DFT results

Calculations on rhombohedral NbSi2Ta (space group R-3m) (P = 12 GPa) with WC yield a DOS near E_F (about ±0.2 eV) of 0.612 states/eV per atom and an average Fermi velocity of 5.219 10⁵ m/s.
Calculations on hexagonal MoNbS4 (space group P-6m2) with DFT (LDA) yield a DOS near E_F (about ±0.2 eV) of 0.435 states/eV per atom.
With rVV10, we obtain for a sheet of TiSeTe a DOS near E_F (about ±0.2 eV) of 0.462 states/eV per atom.
Calculations on tetragonal FGaH2 (space group P4/mmm) with PW91 yield a DOS near E_F (about ±0.2 eV) of 0.066 states/eV per atom, a G_H of 38.95 GPa, an E_VRH of 96.78 GPa, a C11 of 137.8 GPa, a C12 of 11.19 GPa and a C13 of 6.81 GPa.
With r2SCAN+rVV10, we obtain for Ag2InSn (space group Cmmm) (-2% biaxial strain in the (010) plane) (remark: doubtful) a DOS near E_F (about ±0.2 eV) of 0.262 states/eV per atom and an average Fermi velocity of 11.87 10⁵ m/s.
Calculations on rhombohedral Fe4In2NbTa (space group R-3m) (cell parameters taken from TaNbFe4Al2) with DFT (PBE) (remark: doubtful) yield a DOS near E_F (about ±0.2 eV) of 0.152 states/eV per atom.
Calculations on rhombohedral CNbSiTa (space group R3m) with r2SCAN+rVV10 yield a DOS near E_F (about ±0.2 eV) of 0.651 states/eV per atom and an average Fermi velocity of 5.145 10⁵ m/s.
With DFT (LDA), we obtain for a freestanding sheet of tungsten disulfide (WS2) a DOS near E_F (about ±0.2 eV) of 0.424 states/eV per atom.
With DFT (PBEsol), we obtain for orthorhombic CrHfN2 (space group Pmm2) a DOS near E_F (about ±0.2 eV) of 0.222 states/eV per atom and an average Fermi velocity of 2.346 10⁵ m/s.
Calculations on Ti2Ru3Al3 (space group P-4m2) (+0.8% biaxial strain in the (100) plane) with DFT (PBE) yield a DOS near E_F (about ±0.2 eV) of 0.504 states/eV per atom, an energy difference ΔE with respect to the unstrained lattice of 0.655 meV atom⁻¹ and an average in-plane stress (tensile positive) of 0.979 GPa.
With DFT (r2SCAN), we obtain for monoclinic GePd2Pt2Si3 (space group Pm) (cell parameters taken from Ni2Pt2GeSi3) a DOS near E_F (about ±0.2 eV) of 0.206 states/eV per atom.
Calculations on V2AlC MAX phase (space group P63/mmc) with DFT (PBEsol) yield a DOS near E_F (about ±0.2 eV) of 0.550 states/eV per atom.
With DFT (r2SCAN), we obtain for hexagonal BSi2Ti6 (space group P-62m) ((0001) biaxial strain, ε = -0.8%) a DOS near E_F (about ±0.2 eV) of 0.582 states/eV per atom, an energy difference ΔE with respect to the unstrained lattice of 1.879 meV atom⁻¹ and an average in-plane stress (tensile positive) of -2.607 GPa.
With PBEsol+SOC, we obtain for tetragonal PSbTe2Th2 (space group P-4m2) (cell parameters taken from Th2AsPTe2) a DOS near E_F (about ±0.2 eV) of 0.356 states/eV per atom.
With DFT (PBE), we obtain for rhombohedral Co2IrRh (space group R-3m) a DOS near E_F (about ±0.2 eV) of 1.387 states/eV per atom, an average Fermi velocity of 3.587 10⁵ m/s, a spin polarization ratio near the Fermi energy of -17.30 % and a largest local spin magnetic moment μ_spin of 1.734 μB.
With DFT (r2SCAN), we obtain for cubic AuCoCuIn (space group F-43m) a DOS near E_F (about ±0.2 eV) of 0.443 states/eV per atom, an average Fermi velocity of 7.053 10⁵ m/s, a spin polarization ratio near the Fermi energy of -41.96 % and a largest local spin magnetic moment μ_spin of 1.725 μB.
Calculations on W2IrAg (space group Pmm2) (at 6 GPa) with DFT (PBEsol) yield a DOS near E_F (about ±0.2 eV) of 0.658 states/eV per atom and an average Fermi velocity of 3.911 10⁵ m/s.
With PBE+D3(BJ), we obtain for orthorhombic AsGaNSb (space group Pmm2) a DOS near E_F (about ±0.2 eV) of 0.249 states/eV per atom and an average Fermi velocity of 5.703 10⁵ m/s.
With DFT (LDA), we obtain for orthorhombic Au2CdLiPd4 (space group Pmmm) a DOS near E_F (about ±0.2 eV) of 0.411 states/eV per atom.
Calculations on WC-type hafnium nitride with DFT (PBEsol) yield a DOS near E_F (about ±0.2 eV) of 0.746 states/eV per atom and a relative total energy (P63/mmc phase taken as zero) of 376.4 meV atom⁻¹.
Calculations on R8 Ge (space group R-3) with DFT (LDA) yield a DOS near E_F (about ±0.2 eV) of 0.150 states/eV per atom.
With rSCAN, we obtain for TaSn (space group P63/mmc) a DOS near E_F (about ±0.2 eV) of 0.890 states/eV per atom.
Calculations on α-Ti (space group P63/mmc) (+0.8% biaxial strain in the (0001) plane) with DFT (LDA) yield a DOS near E_F (about ±0.2 eV) of 1.060 states/eV per atom, an energy difference ΔE with respect to the unstrained lattice of 1.338 meV atom⁻¹ and an average in-plane stress (tensile positive) of 1.718 GPa.
Calculations on MgZnCu (space group Imma) (+1.2% uniaxial strain along [100]) with PBE+D3(BJ) yield a DOS near E_F (about ±0.2 eV) of 0.233 states/eV per atom and a uniaxial stress (+ tensile, − compressive) of 1.971 GPa.
With DFT (PBE), we obtain for full-Heusler AlCrRu2 (remark: not the ground state) a DOS near E_F (about ±0.2 eV) of 0.813 states/eV per atom, an average Fermi velocity of 1.801 10⁵ m/s, a spin polarization ratio near the Fermi energy of 85.95 % and a largest local spin magnetic moment μ_spin of 1.185 μB.
With DFT (PBEsol), we obtain for rock-salt VH (space group Fm-3m) a DOS near E_F (about ±0.2 eV) of 0.775 states/eV per atom and an average Fermi velocity of 3.104 10⁵ m/s.
Calculations on tetragonal FeMn2Ni (space group P4/mmm) (under uniaxial strain of -2.25% in the [110] direction) with DFT (r2SCAN) yield a DOS near E_F (about ±0.2 eV) of 0.406 states/eV per atom, a spin polarization ratio near the Fermi energy of 14.48 % and a largest local spin magnetic moment μ_spin of 3.740 μB.
Calculations on CdCu3S4 (space group P4mm) with DFT (PBE) yield a DOS near E_F (about ±0.2 eV) of 0.338 states/eV per atom.
With DFT (PBEsol), we obtain for PdCo3Si4 (space group R3) a DOS near E_F (about ±0.2 eV) of 0.435 states/eV per atom.
Calculations on Cu2NiSn (space group Pm) with DFT (PBEsol) yield a DOS near E_F (about ±0.2 eV) of 0.445 states/eV per atom.
With WC, we obtain for hexagonal CoNi (space group P63/mmc) a DOS near E_F (about ±0.2 eV) of 1.033 states/eV per atom, an average Fermi velocity of 3.233 10⁵ m/s, a spin polarization ratio near the Fermi energy of -69.59 % and a largest local spin magnetic moment μ_spin of 1.704 μB. Measurements on CoNi (Fm-3m) find an ordered moment of 1.8 μB (for Co, neutron diffraction).
Calculations on Ag2CuGa (space group P4/mmm) (at 16 GPa) with DFT (PBE) yield a DOS near E_F (about ±0.2 eV) of 0.281 states/eV per atom.